Computed values

Formula, Symmetry, Method, Result
Ba2 Cr1 O6 Sb1, #225, r2SCAN+rVV10, calculated band gap 1.25 eV
lithium aluminum osmium oxide (LiAlOs₂O₈), #65, DFT (r2SCAN), magnetic moment per atom 0.00 μB/atom
dipotassium hexafluororhenate, #225, DFT (r2SCAN), maximum on-site magnetic moment 1.45 μB; magnetization 0.00 T; E(lowest non-FM order) − E(FM) -1 meV per magnetic atom
lithium titanium germanide (LiTiGe), #63, DFT (r2SCAN), atomisation energy per atom 3.79 eV atom⁻¹